A Ti<sub>Ge</sub> center in alpha-germanium(II) selenide was studied in HSE06 (remark: less sure for a partly filled d or f shell; a charge may not be stable; this method missed its lab check), where its transition level above valence band (0/-2) equals 1.32 eV and its transition level below conduction band (0/-2) equals 0.04 eV.
the gas-phase reaction PH2(CF3) → PH + CHF3 was studied in CCSD(T)//PBE0-D3(BJ) (remark: not checked against measurements), where its reaction enthalpy at 298 K equals 170.9 kJ/mol.
a Si dangling bond (backed by three O) near the interface of nitrided SiO2 on Si(001) (5.9 Å into the amorphous SiO2 from interface 1) was studied in HSE06 (remark: one site in one model), where its net spin moment (charge state -1) equals 0.00 μB, its length of the Si atom's shortest bond, to O (charge state -1) equals 1.734 Å and its intrinsic atomic orbital (IAO) charge of the Si atom (charge state -1) equals 0.82 e.
diffusion of the As interstitial or interstitialcy along the Σ5 (210)[001] symmetric tilt grain boundary in diamond-cubic Si (charge 0) was studied in r2SCAN (remark: not checked against measurements), where its migration barrier (along [001]) equals 0.92 eV, its migration barrier (along [1-20]) equals 1.69 eV, its migration barrier in the easiest direction minus the bulk's equals 0.76 eV and its migration barrier in the easiest direction minus the bulk's, plus the segregation energy equals -1.01 eV.
The reaction H2(g) + Cl* → H* + HCl(g) (exchange with a surface group; the two bonds swap partners) at a surface Si atom on otherwise H-covered (11-20) surface of 4H-SiC (H* on an C next to the site, 1.07 nm² cell) was studied in ωB97M-V//r2SCAN+rVV10 (remark: not checked against measurements), where its adsorption energy before reaction (negative if bound) equals -0.07 eV, its reaction energy (from the separated reactants to the separated products) equals 0.98 eV, its reaction energy (from the separated reactants to the adsorbed products, before desorption) equals 0.82 eV and its desorption energy of the gaseous product equals 0.16 eV.
Within r2SCAN+rVV10 on rev-vdW-DF2 geometries, an ordered monolayer of the thiol C11H24S (R-SH → RS* + ½ H2, R = undecyl) on pristine (0001) facet of Ru (grafting density 4.54 molecules/nm², 2 per simulation cell) (remark: not checked against measurements) is found to have a reaction energy per molecule (from the uncoated surface and the gas, negative if favourable) of -3.21 eV and a work function of the uncoated surface of 5.16 eV.
A Mo<sub>i</sub> center in greenockite (cadmium monosulfide) was studied in HSE06 (remark: a lower state may be missing; this method missed its lab check on levels), where its zero phonon line (hole capture at charge +2) equals 1.20 eV, its relaxation energy (hole capture at charge +2) equals 0.92 eV, its mean phonon energy (hole capture at charge +2) equals 24 meV, its lower bound on the Huang Rhys factor (hole capture at charge +2) equals 39.0 and its classical barrier to nonradiative capture (hole capture at charge +2) equals 0.02 eV.
The reaction N-[C4H8O]* + Mo(NtBu)2(NMe2)2 → N-Mo(NtBu)2(NMe2)* + [C4H8O]NMe2* (Mo(NtBu)2(NMe2)2 = bis(tert-butylimido)bis(dimethylamido)molybdenum) at a full inhibitor layer of butanal (bound by butanal → C4H8O*; 0.9 per nm²) on amorphous Si<sub>3</sub>N<sub>4</sub> with surface densities of 4.3 NH<sub>2</sub> and 4.3 NH per nm² (cell footprint 1.16 nm², gas pressure set to 10 Pa) was studied in transition-state theory on rev-vdW-DF2//r2SCAN+rVV10 (remark: not checked against measurements; crowded by its periodic images; from a constrained structure, not a true saddle; its edge-sharing tetrahedra may be unusually reactive; one patch of a glass that a learned potential made; the slab has a lower form; with estimated vibrations), where its log10 of the rate constant of the reaction from the adsorbed state in s⁻¹ (250 °C) equals -38.5.
the aqueous complexation of [In(C<sub>3</sub>H<sub>2</sub>O<sub>4</sub>)(H<sub>2</sub>O)<sub>4</sub>]⁺ by C<sub>3</sub>H<sub>2</sub>O<sub>4</sub>²⁻ yielding [In(C<sub>3</sub>H<sub>2</sub>O<sub>4</sub>)<sub>2</sub>(H<sub>2</sub>O)<sub>2</sub>]⁻ + 2 H<sub>2</sub>O (ligand, in any protonation state: malonate) was studied in PBE0-D3(BJ)/SMD//B3LYP-D4 with 12 explicit outer waters (remark: the same calculation in ωB97M-V/SMD missed its lab check; the method's mean absolute error on like measurements is 2.2 log units), where its log10 of the binding constant at 25 °C equals 6.9.
Within r2SCAN + a Boltzmann size-effect model, intermetallic WRh<sub>3</sub> [P6<sub>3</sub>/mmc] ((0001) single crystal, in-plane transport perpendicular to [11-20], fully diffuse surface scattering (p = 0)) (remark: not checked against measurements; its bulk resistivity comes from a calculation that missed its lab check) is found to have a thin-film resistivity at 295 K (5 nm thick) of 32.1 μΩ cm, a thin-film resistivity at 295 K (10 nm thick) of 27.7 μΩ cm and a thin-film resistivity at 295 K (20 nm thick) of 25.3 μΩ cm.
Within LAK on r2SCAN geometries, an O atom (bonded to 1 In, 1 Ga and 1 Zn; 2.77 Å from the defect) at an O vacancy holding one H (charge +1; as H on metal; the missing O was bonded to 4 In; nearest metals In at 2.1 Å, In at 2.3 Å, In at 2.3 Å, In at 2.5 Å and Ga at 3.5 Å) in a-InGaZnO (In:Ga:Zn = 3:1:2) (remark: such values missed their lab check; a learned potential made the glass) is found to have a quadrupole coupling C_Q of ¹⁷O of 5.02 MHz.
A surface Al atom (bonded to F and 4 O, and to N of the adsorbate; 1.6 Å below the adsorbate-free surface's top heavy atom) beside intact adsorbed trisilylamine on amorphous Al<sub>2</sub>O<sub>3</sub> with 7.2 F atoms/nm² (surface coverage 0.90 nm⁻²) was studied in PBEsol ΔSCF on r2SCAN+rVV10 geometries (remark: its lab check passed, but had no case like this; one small patch, and a learned potential made the glass; the surface is metastable, as it has a lower form), where its core-level Al 2p3/2 binding-energy shift (relative to the substrate's own line) equals 0.49 eV.
Within LDA, Ca-deficient CaTiO<sub>3</sub> perovskite (1 Ca vacancy and 2 H on interstitial sites per 8 f.u.) (lowest-energy config. found, stress = 0, SG P1, pseudocubic a ≤ b ≤ c) (remark: not checked against measurements; the cell is polar, so this may be a frozen ferroelectric's response; includes local shifts around the defects) is found to have an ionic polarization from formal charges of 14.3 μC/cm².
Within RPBE//rev-vdW-DF2, H–N bond scission in adsorbed NH to give adatoms on Rh(111) precovered with NH at 7.9 nm⁻² (slab area 1.01 × 10⁻¹⁴ cm² per cell) (remark: not checked against measurements) is found to have a reaction energy (each species adsorbed separately) of 0.36 eV.
the Re + Bi system (two neutral atoms in free space) (lowest electronic state found, positive when Bi carries the partial positive charge) was studied in scalar-relativistic r2SCAN, where its dipole moment (1.6 Å apart) equals 0.69 D, its dipole moment (1.8 Å apart) equals -0.74 D, its dipole moment (2 Å apart) equals -0.75 D, its dipole moment (2.2 Å apart) equals -0.63 D and its dipole moment (2.4 Å apart) equals -0.45 D.
Within harmonic transition-state theory on rev-vdW-DF2, the reaction Ti(CH3CH(CH3)OH)(CH3CH(CH3)O)(NH2)* → Ti(CH3CH(CH3)O)(NH2)* + CH3CH(CH3)OH* on N/Ti-terminated TiN(100) (remark: this method missed its lab check on barriers) is found to have a log10 of the forward rate constant in s⁻¹ (200 °C) of 9.8, a log10 of the forward rate constant in s⁻¹ (300 °C) of 10.3, a log10 of the forward rate constant in s⁻¹ (400 °C) of 10.8 and a log10 of the backward rate constant in s⁻¹ (300 °C, per site at unit coverages) of 10.4.
the gas-phase dissociation AlH2(vinyl) → AlH2 + C2H3 was studied in ωB97M-V//ωB97X-D3(BJ) (remark: not checked against measurements), where its bond dissociation energy at 0 K equals 3.97 eV.
Within ωB97M-V//ωB97X-D3(BJ), the loss of H⁻ from GaH<sub>3</sub>(OH<sub>2</sub>) on gas-phase electron attachment to leave neutral GaH<sub>2</sub>(OH<sub>2</sub>) (remark: not checked against measurements) is found to have a thermochemical threshold energy at 0 K of 2.73 eV.
Within HSE06 (relaxed in HSE06), O-site Cl in amorphous In-Zn mixed oxide ([In]:[Zn] = 1:2) (O site, d(O–Zn) = 1.95, 2.03 Å and d(O–In) = 2.12, 2.51 Å in the defect-free cell, E<sub>F</sub> = E<sub>CBM</sub>, chemical potentials from ½Cl<sub>2</sub> and ½O<sub>2</sub>) (remark: a learned potential made the glass; not checked against measurements; one site in one model; includes a lasting rearrangement of the glass) is found to have a formation energy (charge -1) of 2.43 eV.
The model's 56 O atoms bonded to two Ge in the amorphous GeO2 in a stack of nitrided GeO<sub>2</sub> layer on (001)-oriented Ge was studied in PBEsol on HSE06 geometries (remark: atoms' shifts narrowly missed their lab check; one small model of the interface), where its mean initial-state O 1s binding-energy shift (relative to the mean line inside the amorphous GeO2) equals -0.02 eV, its lowest initial-state O 1s binding-energy shift (relative to the mean line inside the amorphous GeO2) equals -0.43 eV and its highest initial-state O 1s binding-energy shift (relative to the mean line inside the amorphous GeO2) equals 0.31 eV.
the uncharged aqueous species [BaF(OH)(H<sub>2</sub>O)<sub>6</sub>] (eight-coordinate square antiprism, spin singlet) was studied in B3LYP-D4/C-PCM with 12 explicit outer waters, where its mean bond length from Ba to F equals 2.704 Å, its mean bond length from Ba to hydroxide equals 2.637 Å, its mean bond length from Ba to water equals 2.934 Å, its number of hydrogen bonds donated to the outer waters equals 11 and its number of hydrogen bonds accepted from the outer waters equals 8.
atomic I adsorbed on Si/Ti-terminated C54-TiSi2(131) (axes a < b < c) was studied in rev-vdW-DF2, where its shortest bond from adsorbate I to surface Ti equals 2.61 Å.
a regular Si-O bond near the interface of SiO2 on the polar faces of GaN (1.3 Å into the amorphous SiO2 from interface 1, the Ga face, (0001), of GaN against SiO2, total charge 0, reaction: Si-O + H2O → Si-OH + H-O) was studied in r2SCAN+rVV10 (remark: one path at one site in one model; an end point may not be fully relaxed; not checked against measurements), where its energy of the initial state relative to the neutral site alone and H2O in the gas equals -1.71 eV.
Within r2SCAN on r2SCAN+rVV10 geometries, the reaction Si-O + H2O → Si-OH + H-O of one molecule with one Si-O bond in x = 1.75 composition of a-SiOₓ modeled by Si<sub>40</sub>O<sub>70</sub> (typical-bond average, N = 3) (remark: the same calculation in r2SCAN+rVV10 missed its lab check on reaction energies; the glass is a bond-switching model) is found to have a reaction energy (from the free gas and the empty glass, negative if favourable) of 0.79 eV.
gaseous Ru(EtCp)Me(CO)2 was studied in ωB97M-V//PBE0-D3(BJ), where its ground-state spin multiplicity equals 1.
Within r2SCAN-D4/SMD//B3LYP-D4 with no outer waters and a literature proton hydration energy, the acid dissociation C<sub>4</sub>H<sub>3</sub>O<sub>4</sub>⁻ ⇌ C<sub>4</sub>H<sub>2</sub>O<sub>4</sub>²⁻ + H⁺ in aqueous solution (ligand, in any protonation state: maleate) (remark: the same calculation in ωB97M-V/SMD missed its lab check; the method's mean absolute error on like measurements is 3.4 log units) is found to have a pKa at 25 °C of 8.7.
the gas-phase abstraction Ir(EtCp)(chd) + H → Ir(cyclo[C(CH2CH2)CHCHCHCH])(chd) + H2 (chd: 1,3-cyclohexadiene) was studied in ωB97X-D3(BJ), where its reaction entropy at 298 K and 1 bar equals 23.9 J/(mol K) and its zero-point contribution to the reaction enthalpy equals -13.2 kJ/mol.
K adatom on freestanding monolayer 1T-ZrS<sub>2</sub> was studied in rev-vdW-DF2 (remark: a shallow level, mostly set by the cell's size; depends on the cell's size; such values missed their lab check), where its transition level above valence band (+1/0) equals 0.95 eV, its transition level below conduction band (+1/0) equals 0.19 eV and its transition level relative to the vacuum level (+1/0) equals -5.65 eV.
the gas-phase dissociation La(OH)2 → La(OH) + OH was studied in CCSD(T)//ωB97X-D3(BJ) (remark: not checked against measurements), where its bond dissociation energy at 0 K equals 5.08 eV.
the reactant-side complex (gas-phase ligand exchange, WBr5 + BH3 → WHBr4 + BH2Br) (multiplicity: doublet) was studied in PW6B95-D3(BJ)//ωB97X-D3(BJ) (remark: not checked against measurements; strong spin-orbit coupling is left out), where its enthalpy at 298 K relative to the separated reactants equals -35.4 kJ/mol.
the NHNH adsorbate on Mo(111) was studied in rev-vdW-DF2 (remark: this method missed its lab check), where its adsorption energy (negative if bound) equals -3.03 eV and its formation energy (against NH3(g) and H2(g)) equals 0.22 eV.
PCl<sub>3</sub> on bare NiSi(010), Miller indices referred to the Pnma cell with b as the short axis (intact molecule, surface coverage 0.89 nm^-2) was studied in r2SCAN+rVV10 (remark: the thin slab distorts; the surface is metastable, as it has a lower form; at best metastable, as a reacted form is lower in r2SCAN+rVV10), where its deformation energy of the surface equals 0.25 eV, its deformation energy of the adsorbate equals 2.36 eV, its interaction energy of the deformed adsorbate and surface equals -5.02 eV, its nonlocal dispersion term of the adsorption energy equals -0.48 eV, its zero-point energy change on adsorption equals 0.02 eV and its highest harmonic wavenumber of the adsorbate equals 461 cm-1.